Relaxed structures from a DFT study of S at the coincidence interface of Ru(0001) with Ti(0001)

They can include metastable forms and reference structures, such as a clean host or a free molecule. Learned potentials proposed many of the starting structures, and made any amorphous part.

A periodic cell (Ru96STi52), relaxed in r2SCAN with the first 29 atoms held:
149
Lattice="10.8168 0 0 -5.4084 9.3676 0 -5.4084 3.1225 21.8611" pbc="T T T"
Ti -4.581 6.018 18.827
Ti 5.49 3.174 18.908
Ti -2.504 3.744 18.884
Ti 0.239 4.628 18.886
Ti 3.228 5.356 18.884
Ti -1.746 6.794 18.908
Ti 1.175 7.486 18.897
Ti -6.671 8.085 18.908
Ti -3.651 8.953 18.884
Ti -0.779 9.666 18.897
Ti -8.731 10.269 18.897
Ti -5.787 10.888 18.886
Ti -2.787 11.906 18.886
Ru 3.575 4.398 21.034
Ru -4.574 4.484 21.018
Ru -1.848 4.523 21.034
Ru -5.912 6.779 21.018
Ru -3.257 6.791 21.018
Ru -0.455 6.775 21.002
Ru 2.245 6.794 21.012
Ru -4.653 9.132 21.034
Ru -1.913 9.085 21.012
Ru 0.827 9.14 21.046
Ru -7.3 9.213 21.002
Ru -0.58 11.433 21.002
Ru -8.667 11.541 21.012
Ru 0.93 4.431 21.095
Ru -3.303 11.407 21.095
Ru -5.962 11.584 21.095
Ru -0.528 2.103 1.318
Ru 2.178 2.105 1.323
Ru 4.901 2.108 1.34
Ru 7.608 2.115 1.344
Ru 0.823 4.45 1.319
Ru 3.542 4.429 1.312
Ru 6.249 4.445 1.307
Ru -1.871 4.469 1.31
Ru -3.241 6.806 1.307
Ru -0.541 6.807 1.339
Ru 2.172 6.765 1.345
Ru 4.869 6.772 1.306
Ru -4.607 9.128 1.31
Ru -1.901 9.147 1.347
Ru 3.519 9.111 1.341
Ru 0.824 9.133 1.362
Ru 0.82 1.317 3.428
Ru 3.522 1.326 3.437
Ru 8.942 1.316 3.43
Ru -0.531 3.66 3.432
Ru 2.173 3.658 3.431
Ru 4.881 3.663 3.426
Ru 7.589 3.668 3.43
Ru -1.89 6.003 3.423
Ru 0.814 5.995 3.436
Ru 3.527 5.988 3.431
Ru 6.23 5.998 3.432
Ru -3.247 8.347 3.431
Ru 2.175 8.335 3.449
Ru 4.878 8.336 3.422
Ru 6.236 1.328 3.452
Ru -0.542 8.348 3.452
Ru -0.53 2.089 5.577
Ru 2.168 2.089 5.59
Ru 4.867 2.083 5.59
Ru 7.576 2.088 5.586
Ru -1.886 4.427 5.579
Ru 0.82 4.434 5.583
Ru 3.512 4.426 5.587
Ru 6.219 4.424 5.572
Ru -3.229 6.771 5.568
Ru -0.526 6.773 5.583
Ru 2.173 6.779 5.579
Ru 4.876 6.773 5.559
Ru -4.583 9.121 5.578
Ru -1.885 9.117 5.585
Ru 0.818 9.12 5.584
Ru 3.524 9.13 5.577
Ru -5.938 8.343 7.649
Ru -1.899 1.326 7.702
Ru 0.819 1.298 7.709
Ru 3.501 1.285 7.717
Ru 6.219 1.311 7.714
Ru -3.262 3.643 7.683
Ru -0.543 3.648 7.684
Ru 2.158 3.636 7.707
Ru 4.844 3.633 7.691
Ru -4.572 5.975 7.684
Ru -1.871 5.977 7.67
Ru 0.84 6 7.691
Ru 3.524 5.99 7.678
Ru -3.225 8.307 7.688
Ru -0.532 8.322 7.708
Ru 2.175 8.351 7.704
Ru 4.907 6.747 9.733
Ru 4.821 2.049 9.849
Ru -0.498 2.119 9.84
Ru -1.928 4.364 9.847
Ru 0.769 4.431 9.82
Ru 6.107 4.424 9.814
Ru -3.188 6.666 9.831
Ru 2.212 6.802 9.841
Ru -4.562 9.106 9.788
Ru 0.811 9.113 9.849
Ru 3.561 9.159 9.812
Ru 2.122 2.067 9.921
Ru 7.528 2.099 9.897
Ru 3.42 4.473 9.886
Ru -0.5 6.735 9.85
Ru -1.887 9.038 9.853
S -6.027 8.123 11.649
Ti -1.945 2.327 12.007
Ti 1.126 3.297 12.043
Ti 4.011 3.358 11.951
Ti -3.929 4.385 12.016
Ti -1.286 5.291 11.965
Ti 1.516 5.948 12.001
Ti -3.63 7.487 12.032
Ti -0.459 8.076 12.004
Ti 2.429 8.734 11.965
Ti -2.357 10.179 12.001
Ti 0.633 10.856 12.047
Ti 4.359 5.933 12.091
Ti -5.121 10.146 12.092
Ti -6.505 8.195 14.108
Ti 2.524 2.41 14.334
Ti 5.469 3.222 14.292
Ti -2.479 3.908 14.341
Ti -4.536 5.986 14.313
Ti -1.702 6.831 14.274
Ti 1.324 7.566 14.294
Ti -3.632 9.002 14.344
Ti -0.754 9.738 14.299
Ti 2.225 10.401 14.309
Ti 0.356 4.755 14.356
Ti 3.19 5.215 14.384
Ti -5.766 11.255 14.426
Ti -6.276 6.539 16.525
Ti -5.421 9.334 16.544
Ti 0.883 2.983 16.628
Ti 3.827 3.628 16.587
Ti -4.132 4.342 16.602
Ti -1.301 5.132 16.587
Ti 1.633 5.817 16.634
Ti -3.325 7.272 16.574
Ti -0.424 7.973 16.594
Ti 2.58 8.676 16.58
Ti -2.492 10.149 16.624
Ti 0.462 10.851 16.612
Ti -7.463 11.598 16.638

A periodic cell (Ru96STi52), relaxed in r2SCAN with the first 29 atoms held:
149
Lattice="10.8168 0 0 -5.4084 9.3676 0 -5.4084 3.1225 21.8611" pbc="T T T"
Ti -4.581 6.018 18.827
Ti 5.49 3.174 18.908
Ti -2.504 3.744 18.884
Ti 0.239 4.628 18.886
Ti 3.228 5.356 18.884
Ti -1.746 6.794 18.908
Ti 1.175 7.486 18.897
Ti -6.671 8.085 18.908
Ti -3.651 8.953 18.884
Ti -0.779 9.666 18.897
Ti -8.731 10.269 18.897
Ti -5.787 10.888 18.886
Ti -2.787 11.906 18.886
Ru 3.575 4.398 21.034
Ru -4.574 4.484 21.018
Ru -1.848 4.523 21.034
Ru -5.912 6.779 21.018
Ru -3.257 6.791 21.018
Ru -0.455 6.775 21.002
Ru 2.245 6.794 21.012
Ru -4.653 9.132 21.034
Ru -1.913 9.085 21.012
Ru 0.827 9.14 21.046
Ru -7.3 9.213 21.002
Ru -0.58 11.433 21.002
Ru -8.667 11.541 21.012
Ru 0.93 4.431 21.095
Ru -3.303 11.407 21.095
Ru -5.962 11.584 21.095
Ru -0.529 2.12 1.32
Ru 2.181 2.123 1.319
Ru 4.903 2.125 1.337
Ru 7.61 2.131 1.348
Ru 3.544 4.446 1.31
Ru -1.872 4.486 1.307
Ru 0.823 4.465 1.317
Ru 6.251 4.462 1.307
Ru -3.241 6.823 1.304
Ru -0.541 6.823 1.34
Ru 2.175 6.781 1.345
Ru 4.872 6.792 1.31
Ru -4.606 9.145 1.309
Ru 3.52 9.128 1.338
Ru -1.899 9.164 1.344
Ru 0.826 9.148 1.36
Ru 0.823 1.347 3.425
Ru 8.942 1.346 3.435
Ru 3.527 1.355 3.433
Ru -0.53 3.691 3.428
Ru 2.177 3.691 3.426
Ru 4.884 3.693 3.423
Ru 7.591 3.697 3.427
Ru -1.889 6.034 3.425
Ru 0.819 6.026 3.433
Ru 3.531 6.018 3.43
Ru 6.231 6.03 3.433
Ru -3.244 8.376 3.43
Ru -0.539 8.378 3.446
Ru 4.881 8.366 3.424
Ru 6.238 1.355 3.453
Ru 2.177 8.364 3.455
Ru -0.528 2.138 5.573
Ru 2.176 2.135 5.577
Ru 4.875 2.131 5.582
Ru 7.577 2.131 5.594
Ru -1.887 4.469 5.569
Ru 0.824 4.479 5.578
Ru 3.523 4.474 5.585
Ru 6.222 4.467 5.571
Ru -3.229 6.818 5.56
Ru -0.521 6.819 5.579
Ru 2.179 6.822 5.585
Ru 4.874 6.827 5.574
Ru -4.582 9.163 5.574
Ru -1.879 9.159 5.589
Ru 0.824 9.159 5.586
Ru 3.528 9.166 5.577
Ru 3.526 1.34 7.699
Ru -1.895 1.369 7.699
Ru 0.827 1.35 7.673
Ru 6.22 1.357 7.715
Ru -3.257 3.698 7.689
Ru -0.547 3.713 7.684
Ru 2.169 3.705 7.687
Ru 4.854 3.689 7.702
Ru -4.596 6.035 7.659
Ru -1.867 6.029 7.662
Ru 3.535 6.049 7.691
Ru 0.837 6.059 7.688
Ru -5.936 8.405 7.683
Ru -3.23 8.378 7.701
Ru -0.529 8.366 7.704
Ru 2.188 8.396 7.72
Ru -3.216 6.74 9.723
Ru -0.503 2.181 9.781
Ru 2.188 2.15 9.773
Ru -1.922 4.443 9.846
Ru 0.792 4.514 9.794
Ru 6.117 4.52 9.829
Ru 2.218 6.85 9.848
Ru 4.941 6.893 9.847
Ru 0.809 9.159 9.836
Ru 3.543 9.203 9.844
Ru 4.843 2.113 9.861
Ru 7.529 2.147 9.891
Ru 3.435 4.504 9.892
Ru -0.512 6.772 9.89
Ru -1.883 9.125 9.873
Ru -4.545 9.167 9.852
S -5.006 10.75 11.796
Ti -1.941 2.042 11.951
Ti 1.293 3.441 12.031
Ti 4.051 3.354 11.992
Ti -3.899 4.145 11.997
Ti -1.168 5.117 12.018
Ti 1.5 6.01 12.048
Ti 4.374 6.067 11.973
Ti -3.279 7.229 12.002
Ti -0.506 8.054 11.995
Ti 2.419 8.611 11.991
Ti -2.684 10.123 12.043
Ti -5.608 8.603 12.135
Ti 0.561 10.739 12.067
Ti -4.598 5.982 14.229
Ti -5.655 10.99 14.2
Ti 5.484 3.156 14.326
Ti -2.423 3.788 14.314
Ti 3.25 5.131 14.324
Ti -1.668 6.677 14.291
Ti 1.163 7.54 14.335
Ti -0.859 9.61 14.311
Ti 2.221 10.302 14.299
Ti 2.633 2.387 14.37
Ti 0.377 4.596 14.392
Ti -6.812 7.955 14.359
Ti -3.67 8.765 14.367
Ti -5.437 9.312 16.537
Ti 0.848 2.848 16.594
Ti 3.808 3.597 16.615
Ti -4.103 4.314 16.571
Ti -1.284 5.087 16.616
Ti 1.686 5.774 16.598
Ti -6.237 6.403 16.57
Ti -3.344 7.179 16.586
Ti -0.469 7.918 16.625
Ti 2.483 8.633 16.64
Ti -2.496 10.087 16.626
Ti 0.445 10.797 16.588
Ti -7.401 11.519 16.574

A periodic cell (Ru96STi52), relaxed in r2SCAN with the first 29 atoms held:
149
Lattice="10.8168 0 0 -5.4084 9.3676 0 -5.4084 3.1225 21.8611" pbc="T T T"
Ti -4.581 6.018 18.827
Ti 5.49 3.174 18.908
Ti -2.504 3.744 18.884
Ti 0.239 4.628 18.886
Ti 3.228 5.356 18.884
Ti -1.746 6.794 18.908
Ti 1.175 7.486 18.897
Ti -6.671 8.085 18.908
Ti -3.651 8.953 18.884
Ti -0.779 9.666 18.897
Ti -8.731 10.269 18.897
Ti -5.787 10.888 18.886
Ti -2.787 11.906 18.886
Ru 3.575 4.398 21.034
Ru -4.574 4.484 21.018
Ru -1.848 4.523 21.034
Ru -5.912 6.779 21.018
Ru -3.257 6.791 21.018
Ru -0.455 6.775 21.002
Ru 2.245 6.794 21.012
Ru -4.653 9.132 21.034
Ru -1.913 9.085 21.012
Ru 0.827 9.14 21.046
Ru -7.3 9.213 21.002
Ru -0.58 11.433 21.002
Ru -8.667 11.541 21.012
Ru 0.93 4.431 21.095
Ru -3.303 11.407 21.095
Ru -5.962 11.584 21.095
Ru -0.512 2.101 1.316
Ru 2.194 2.106 1.319
Ru 4.918 2.107 1.337
Ru 7.626 2.11 1.343
Ru 0.84 4.449 1.32
Ru 3.559 4.43 1.31
Ru 6.267 4.445 1.308
Ru -1.855 4.468 1.31
Ru -3.224 6.804 1.31
Ru -0.524 6.804 1.339
Ru 2.19 6.764 1.346
Ru 4.886 6.773 1.312
Ru -4.592 9.125 1.31
Ru -1.886 9.145 1.347
Ru 3.537 9.108 1.339
Ru 0.839 9.129 1.362
Ru 0.851 1.312 3.432
Ru 3.552 1.324 3.434
Ru 6.265 1.321 3.446
Ru 8.974 1.31 3.431
Ru -0.498 3.655 3.424
Ru 2.206 3.659 3.43
Ru 4.909 3.662 3.428
Ru 7.623 3.662 3.423
Ru -1.857 6 3.425
Ru 0.846 5.994 3.437
Ru 3.554 5.989 3.432
Ru 6.258 5.998 3.43
Ru -3.218 8.343 3.433
Ru 4.908 8.333 3.428
Ru -0.512 8.342 3.453
Ru 2.206 8.331 3.451
Ru -0.49 2.081 5.575
Ru 2.213 2.093 5.582
Ru 4.909 2.082 5.583
Ru 7.624 2.072 5.577
Ru -1.829 4.421 5.569
Ru 0.867 4.432 5.581
Ru 3.561 4.437 5.584
Ru 6.267 4.425 5.552
Ru -3.191 6.765 5.567
Ru -0.482 6.769 5.588
Ru 2.213 6.777 5.597
Ru 4.919 6.777 5.579
Ru -4.544 9.113 5.583
Ru -1.846 9.111 5.588
Ru 0.86 9.112 5.58
Ru 3.568 9.111 5.591
Ru -3.191 3.621 7.633
Ru -1.833 1.29 7.706
Ru 0.875 1.297 7.688
Ru 3.562 1.285 7.692
Ru 6.261 1.296 7.696
Ru -0.457 3.627 7.686
Ru 4.906 3.634 7.687
Ru 2.228 3.657 7.696
Ru -4.536 5.966 7.675
Ru -1.815 5.972 7.677
Ru 0.882 5.976 7.708
Ru 3.581 6.01 7.706
Ru -5.883 8.334 7.701
Ru -3.183 8.295 7.686
Ru -0.478 8.319 7.709
Ru 2.222 8.348 7.727
Ru -1.811 4.354 9.74
Ru 6.256 4.372 9.738
Ru 7.644 2.039 9.802
Ru 2.217 2.114 9.843
Ru 4.835 2.07 9.845
Ru 3.598 4.508 9.844
Ru -3.153 6.669 9.823
Ru 2.216 6.804 9.848
Ru -4.465 9.123 9.844
Ru 0.842 9.126 9.85
Ru -0.452 2.022 9.851
Ru 0.887 4.397 9.897
Ru -0.449 6.733 9.865
Ru 5.061 6.795 9.867
Ru -1.83 9.045 9.852
Ru 3.621 9.11 9.919
S -3.208 3.636 11.65
Ti -1.42 5.322 11.931
Ti 3.854 6.682 11.899
Ti 5.919 1.785 12.025
Ti 3.534 3.647 12.016
Ti 1.327 5.743 12.049
Ti -3.318 7.574 11.994
Ti -0.498 8.141 12.019
Ti 2.206 8.8 11.997
Ti -5.496 9.211 12.044
Ti -2.469 10.301 11.956
Ti -1.847 1.851 12.134
Ti 0.708 2.85 12.051
Ti -4.819 5.184 12.092
Ti -2.725 3.9 14.112
Ti 2.409 2.545 14.343
Ti 5.218 3.268 14.327
Ti 0.194 4.524 14.308
Ti 3.22 5.336 14.286
Ti -1.741 6.774 14.284
Ti 1.17 7.48 14.303
Ti -6.836 8.292 14.302
Ti -3.689 9.034 14.337
Ti -0.875 9.75 14.275
Ti 1.956 10.357 14.351
Ti -5.799 11.049 14.418
Ti -4.717 6.321 14.452
Ti -4.171 4.349 16.529
Ti -1.386 5.083 16.544
Ti 3.74 3.691 16.62
Ti 1.56 5.774 16.591
Ti -6.396 6.536 16.578
Ti -3.322 7.327 16.6
Ti -0.472 7.993 16.599
Ti 2.45 8.688 16.63
Ti -5.456 9.293 16.579
Ti -2.538 10.191 16.61
Ti 0.36 10.886 16.618
Ti -7.535 11.629 16.554
Ti 0.81 2.928 16.665

A periodic cell (Ru96STi52), relaxed in r2SCAN with the first 29 atoms held:
149
Lattice="10.8168 0 0 -5.4084 9.3676 0 -5.4084 3.1225 21.8611" pbc="T T T"
Ti -4.581 6.018 18.827
Ti 5.49 3.174 18.908
Ti -2.504 3.744 18.884
Ti 0.239 4.628 18.886
Ti 3.228 5.356 18.884
Ti -1.746 6.794 18.908
Ti 1.175 7.486 18.897
Ti -6.671 8.085 18.908
Ti -3.651 8.953 18.884
Ti -0.779 9.666 18.897
Ti -8.731 10.269 18.897
Ti -5.787 10.888 18.886
Ti -2.787 11.906 18.886
Ru 3.575 4.398 21.034
Ru -4.574 4.484 21.018
Ru -1.848 4.523 21.034
Ru -5.912 6.779 21.018
Ru -3.257 6.791 21.018
Ru -0.455 6.775 21.002
Ru 2.245 6.794 21.012
Ru -4.653 9.132 21.034
Ru -1.913 9.085 21.012
Ru 0.827 9.14 21.046
Ru -7.3 9.213 21.002
Ru -0.58 11.433 21.002
Ru -8.667 11.541 21.012
Ru 0.93 4.431 21.095
Ru -3.303 11.407 21.095
Ru -5.962 11.584 21.095
Ru -0.526 2.108 1.319
Ru 2.18 2.11 1.318
Ru 4.903 2.114 1.341
Ru 7.609 2.12 1.346
Ru 3.545 4.434 1.309
Ru -1.87 4.474 1.307
Ru 0.824 4.454 1.32
Ru 6.252 4.452 1.306
Ru -3.239 6.811 1.31
Ru -0.54 6.812 1.338
Ru 2.175 6.77 1.347
Ru 4.872 6.779 1.306
Ru -4.606 9.133 1.31
Ru 3.522 9.116 1.335
Ru -1.898 9.153 1.347
Ru 0.823 9.137 1.359
Ru 0.824 1.326 3.43
Ru 3.525 1.335 3.436
Ru 6.239 1.334 3.447
Ru 8.946 1.325 3.433
Ru -0.527 3.669 3.427
Ru 2.176 3.667 3.427
Ru 4.885 3.674 3.425
Ru 7.593 3.678 3.429
Ru -1.886 6.012 3.426
Ru 0.817 6.004 3.433
Ru 3.531 5.998 3.43
Ru 6.233 6.011 3.433
Ru 2.179 8.342 3.447
Ru 4.882 8.344 3.425
Ru -3.243 8.356 3.429
Ru -0.54 8.353 3.454
Ru -0.529 2.105 5.583
Ru 2.176 2.107 5.581
Ru 4.873 2.096 5.587
Ru 7.582 2.106 5.58
Ru -1.88 4.442 5.583
Ru 0.822 4.443 5.579
Ru 3.519 4.444 5.576
Ru 6.227 4.441 5.564
Ru -3.224 6.787 5.575
Ru -0.519 6.787 5.588
Ru 2.174 6.789 5.586
Ru 4.882 6.793 5.566
Ru -4.579 9.135 5.584
Ru -1.879 9.124 5.593
Ru 0.821 9.131 5.576
Ru 3.529 9.134 5.574
Ru -1.893 1.334 7.687
Ru 0.832 1.319 7.689
Ru 3.522 1.298 7.7
Ru 6.219 1.326 7.702
Ru -3.263 3.662 7.688
Ru -0.535 3.663 7.686
Ru 2.166 3.674 7.695
Ru 4.855 3.652 7.679
Ru -4.582 6.002 7.675
Ru -1.863 6.001 7.685
Ru 0.844 5.997 7.697
Ru 3.54 6.018 7.672
Ru -3.232 8.327 7.69
Ru -0.518 8.342 7.724
Ru 2.173 8.349 7.688
Ru -5.924 8.367 7.687
Ru -0.508 2.084 9.794
Ru 2.177 2.119 9.82
Ru -1.912 4.405 9.817
Ru 3.471 4.489 9.844
Ru 6.111 4.458 9.799
Ru -0.479 6.755 9.835
Ru 4.961 6.854 9.79
Ru 0.814 9.112 9.824
Ru 3.537 9.139 9.779
Ru 4.816 2.071 9.866
Ru 7.583 2.147 9.861
Ru 0.757 4.392 9.897
Ru -3.202 6.671 9.852
Ru 2.229 6.802 9.867
Ru -1.892 9.066 9.86
Ru -4.543 9.16 9.883
S 2.857 10.309 11.765
Ti 3.93 3.533 11.992
Ti -3.966 4.48 12.013
Ti -1.364 5.544 12.009
Ti 1.504 5.546 11.969
Ti 4.46 6.316 12.003
Ti -3.521 7.544 11.994
Ti -0.478 8.111 12.012
Ti -5.727 9.441 12.044
Ti -2.384 10.2 12.03
Ti 0.541 10.888 11.968
Ti 1.081 2.729 12.082
Ti -1.539 2.931 12.072
Ti 2.319 8.126 12.073
Ti 2.237 10.331 14.191
Ti 5.464 3.21 14.293
Ti 0.328 4.485 14.322
Ti 3.249 5.314 14.273
Ti -4.597 6.052 14.272
Ti -1.764 6.908 14.307
Ti 1.106 7.327 14.338
Ti -6.613 8.106 14.324
Ti -3.771 9.017 14.316
Ti -0.715 9.694 14.301
Ti 2.581 2.512 14.377
Ti -2.525 3.973 14.384
Ti -5.677 11.093 14.394
Ti 3.826 3.653 16.59
Ti -4.145 4.368 16.603
Ti -1.266 5.15 16.578
Ti 1.662 5.73 16.604
Ti -6.281 6.471 16.579
Ti -3.368 7.266 16.572
Ti -0.449 7.964 16.635
Ti 2.479 8.672 16.562
Ti -5.429 9.332 16.602
Ti -2.496 10.123 16.592
Ti 0.486 10.859 16.576
Ti -7.466 11.549 16.579
Ti 0.846 2.913 16.666

A periodic cell (Ru95STi52), relaxed in r2SCAN with the first 29 atoms held:
148
Lattice="10.8168 0 0 -5.4084 9.3676 0 -5.4084 3.1225 21.8611" pbc="T T T"
Ti -4.581 6.018 18.827
Ti 5.49 3.174 18.908
Ti -2.504 3.744 18.884
Ti 0.239 4.628 18.886
Ti 3.228 5.356 18.884
Ti -1.746 6.794 18.908
Ti 1.175 7.486 18.897
Ti -6.671 8.085 18.908
Ti -3.651 8.953 18.884
Ti -0.779 9.666 18.897
Ti -8.731 10.269 18.897
Ti -5.787 10.888 18.886
Ti -2.787 11.906 18.886
Ru 3.575 4.398 21.034
Ru -4.574 4.484 21.018
Ru -1.848 4.523 21.034
Ru -5.912 6.779 21.018
Ru -3.257 6.791 21.018
Ru -0.455 6.775 21.002
Ru 2.245 6.794 21.012
Ru -4.653 9.132 21.034
Ru -1.913 9.085 21.012
Ru 0.827 9.14 21.046
Ru -7.3 9.213 21.002
Ru -0.58 11.433 21.002
Ru -8.667 11.541 21.012
Ru 0.93 4.431 21.095
Ru -3.303 11.407 21.095
Ru -5.962 11.584 21.095
Ru -0.51 2.108 1.32
Ru 2.197 2.112 1.321
Ru 4.92 2.113 1.342
Ru 7.627 2.118 1.348
Ru 3.562 4.436 1.315
Ru -1.851 4.473 1.313
Ru 0.843 4.455 1.325
Ru 6.271 4.452 1.312
Ru -3.22 6.811 1.314
Ru -0.52 6.812 1.341
Ru 2.192 6.77 1.349
Ru 4.89 6.781 1.313
Ru -4.588 9.134 1.312
Ru 3.539 9.116 1.345
Ru 0.842 9.135 1.364
Ru -1.881 9.152 1.351
Ru 0.857 1.326 3.432
Ru 3.556 1.334 3.439
Ru 6.27 1.332 3.449
Ru 8.977 1.324 3.438
Ru -0.491 3.668 3.432
Ru 2.211 3.67 3.435
Ru 4.917 3.673 3.428
Ru 7.63 3.675 3.431
Ru -1.851 6.012 3.427
Ru 0.851 6.008 3.449
Ru 3.562 6.003 3.434
Ru 6.265 6.015 3.434
Ru 4.913 8.349 3.43
Ru -3.211 8.357 3.436
Ru 2.209 8.342 3.463
Ru -0.505 8.354 3.463
Ru -0.479 2.103 5.582
Ru 2.221 2.109 5.587
Ru 4.918 2.092 5.579
Ru 7.622 2.094 5.585
Ru -1.817 4.446 5.573
Ru 0.879 4.444 5.595
Ru 6.28 4.445 5.553
Ru 3.569 4.458 5.585
Ru -3.173 6.785 5.572
Ru -0.474 6.782 5.602
Ru 2.228 6.791 5.605
Ru 4.918 6.8 5.573
Ru -4.535 9.136 5.586
Ru -1.836 9.13 5.6
Ru 0.867 9.133 5.596
Ru 3.575 9.136 5.595
Ru -1.84 1.335 7.693
Ru 0.887 1.321 7.702
Ru 3.577 1.307 7.709
Ru 6.263 1.316 7.719
Ru -3.142 3.644 7.675
Ru 4.893 3.636 7.684
Ru -0.451 3.659 7.693
Ru 2.258 3.678 7.709
Ru -4.526 6.045 7.682
Ru -1.799 5.982 7.698
Ru 0.905 6.003 7.718
Ru 3.598 6.032 7.716
Ru -3.173 8.319 7.687
Ru -0.473 8.333 7.72
Ru -5.878 8.364 7.691
Ru 2.233 8.36 7.725
S 6.267 4.429 9.311
Ru -0.446 2.072 9.841
Ru 2.218 2.12 9.852
Ru 4.847 2.068 9.928
Ru 7.572 2.084 9.897
Ru -1.741 4.345 9.88
Ru 0.928 4.42 9.893
Ru 3.621 4.531 9.934
Ru -3.088 6.699 9.874
Ru -0.426 6.724 9.861
Ru 2.297 6.834 9.89
Ru 5.006 6.9 9.905
Ru -4.456 9.147 9.854
Ru -1.829 9.059 9.884
Ru 0.859 9.133 9.853
Ru 3.602 9.187 9.873
Ti -4.374 4.405 11.585
Ti -2.181 2.211 12.002
Ti 0.603 2.931 12.018
Ti 3.543 3.571 12.048
Ti -1.444 5.273 12.005
Ti 1.431 5.8 11.995
Ti -3.56 7.392 12.017
Ti -0.564 8.044 11.987
Ti 2.323 8.683 11.995
Ti -5.629 9.359 11.992
Ti -2.605 10.199 11.985
Ti 0.379 10.823 12.043
Ti 4.228 6.448 12.057
Ti 5.327 3.212 14.239
Ti -2.665 3.892 14.235
Ti -4.683 5.994 14.227
Ti 2.353 2.445 14.337
Ti 0.267 4.586 14.31
Ti 3.147 5.314 14.347
Ti -1.765 6.814 14.314
Ti 1.128 7.491 14.267
Ti -6.763 8.203 14.297
Ti -3.867 8.972 14.317
Ti -0.96 9.673 14.296
Ti 1.988 10.343 14.334
Ti -5.939 11.076 14.331
Ti -4.2 4.343 16.529
Ti 0.781 2.916 16.632
Ti 3.744 3.628 16.578
Ti -1.363 5.088 16.562
Ti 1.567 5.786 16.606
Ti -6.301 6.494 16.561
Ti -3.413 7.26 16.555
Ti -0.472 7.971 16.612
Ti 2.444 8.646 16.615
Ti -5.492 9.362 16.589
Ti -2.567 10.123 16.608
Ti 0.354 10.864 16.606
Ti -7.531 11.585 16.593
